Simulation summary

Na2ScCrSe4 (P2/m, #10), substitutional Co impurity at the Cr site, on 1 of 4 sublattice sites / PBEsol / net spin moment of the cell 9 μB / largest spin moment on one atom 2.921 μB
Ba3Pd2Cu2 (C2/m, #12) / vdW-DF2 / density of states within about 0.2 eV of the Fermi level 0.389 states/eV per atom
Co4Ni3Cu3 (P3m1, #156) / PET-OMat-S (machine-learned potential) / energy of formation 0.1 eV per atom
LaYbO3 perovskite (100) surface, film thickness 6.0 Å / r²SCAN / work function 4.7 eV
Fe2CoPd3 (110) surface (P4/mmm, #123), film thickness 5.6 Å / HSE06 (remark: doubtful: the cells may be in different spin or electronic states, so their differences needn't come from the stated change) / work function 4.4 eV
In3Au (Fm-3m, #225) / PBEsol+SOC (remark: doubtful: it includes the strain energy of another functional's geometry) / energy of mixing from Au and In in the Im-3m structure -6.692 meV/atom
La2VAsO8 (I-4m2, #119) / r²SCAN / median energy of the optical transitions 8.679 eV
Mg3Zr2TaZn3Sn3 (P-1, #2) / PET-MAD-S 1.6 (machine-learned potential) / shear modulus (Hill average) 44.35 GPa / Young's modulus (Hill average) 113.0 GPa / highest zone-centre vibration of the computed cell 302.8 cm⁻¹ / energy of mixing from MgZrZnSn and MgTaZnSn in the Pmmm structure -1.318 meV/atom / Poisson's ratio (Hill average) 0.274 / longitudinal speed of sound in a polycrystal 4.472 km/s